First-principles data

GGA-PBEsol run on cubic V4C3N (space group Pm-3m) finished: lattice constant a = 4.108 Å, mass density = 6.081 g/cc, average nearest-neighbor distance = 2.054 Å